Simulation summary

PBEsol+D3(BJ) predicts that RbSnAs in R3m, rhombohedral has a volume per atom of 31.2 Å^3/atom.

DFT-HSE06 gives WVC in P-3m1, trigonal a ΔHf of -0.37 eV per atom.